{"compound": "Ga3AlO6", "space_group": "R3, #146", "method": "r²SCAN", "net spin moment [μ_B/atom]": 0.00}
{"compound": "Ga2Te5", "space_group": "I4/m, #87", "method": "r²SCAN+rVV10", "formation energy [eV per atom]": -0.29}
{"compound": "KOCN", "space_group": "Amm2, #38", "method": "PBEsol, of the electrons alone, at long wavelengths", "refractive index (RI)": 1.446, "optical anisotropy Δn": 0.216}
{"compound": "Na2O2", "space_group": "P6_3/mmc, #194", "method": "r²SCAN", "high-frequency relative permittivity": 2.47, "frequency of the lowest-lying optical mode [1/cm]": 107, "highest zone-centre vibrational frequency including the LO shift [1/cm]": 782, "Pekar factor 1/ε∞ − 1/ε_0": 0.243}
{"compound": "Y3Sc3ReTe2", "space_group": "P-62m", "method": "r²SCAN, from the Fermi surface", "mean plasma frequency [eV]": 1.76}
{"compound": "BaNi2Sb2", "space_group": "I4/mmm, #139", "method": "r²SCAN", "flat-surface absorptance averaged over the solar spectrum [%]": 48, "visible light transmission (VLT) at 200 nm film thickness [%]": 0.0}
{"compound": "LiUSiO5", "space_group": "Pnma, #62", "method": "a symmetry test for polarity (on r²SCAN's structure)", "intrinsic coercive electric field Ec [MV/cm]": 0.0}
{"compound": "PdAgH", "space_group": "P4/mmm, #123", "method": "r²SCAN", "net spin moment [μ_B/atom]": 0.00}
{"compound": "LiPt2Zn", "space_group": "P4/mmm, #123", "method": "GGA-PBEsol", "theoretical bandgap [eV]": 0.00}
{"compound": "Cd2ZnTeO6", "space_group": "I4_1/acd, #142", "method": "r²SCAN+rVV10", "calculated density [g/cm^3]": 6.81, "energy above the lowest-energy combination of other phases [meV/atom]": 44, "cohesive energy per atom [eV per atom]": 3.78}
{"compound": "BeCdSi2As4", "space_group": "I-4, #82", "method": "r²SCAN+rVV10", "average volume per atom [Å³/atom]": 21.2}
{"compound": "K2GeBr2Cl2", "space_group": "Pbam, #55", "method": "r²SCAN+rVV10", "average volume per atom [Å³/atom]": 30.6}
{"compound": "Cu2HgSiSe4", "space_group": "I-42m, #121", "method": "HSE", "theoretical minimum direct energy gap [eV]": 0.93}
{"compound": "NaRaP", "space_group": "P63/mmc", "method": "r²SCAN+rVV10", "frequency of the softest optical mode at the Brillouin-zone center [1/cm]": 38, "highest zone-centre vibrational frequency including the LO shift [1/cm]": 291, "mean polar phonon frequency [1/cm]": 40}
{"compound": "Li2Ge2O5", "space_group": "Ccc2, #37", "method": "r²SCAN", "calculated density [g/cm^3]": 3.52, "energy above the lowest-energy combination of other phases [meV/atom]": 26, "cohesive energy per atom [eV per atom]": 4.79}
{"compound": "KIn4", "space_group": "I4/mmm, #139", "method": "r²SCAN", "electrical resistivity due to phonon scattering at 300 K in the direction of highest conductivity, calculated with r²SCAN [μΩ·cm]": 14.94, "r2SCAN electrical resistivity anisotropy ratio (max/min)": 3.81, "phonon-limited resistivity at 77 K from the Ziman formula (r2SCAN) [μΩ·cm]": 4.39, "temperature coefficient of resistivity (TCR) due to electron-phonon scattering at 300 K, calculated with r2SCAN [% per K]": 0.341, "electron mean free time in the Drude model at 300 K [fs]": 11.4, "plasma energy ħω_p (r2SCAN) [eV]": 4.65}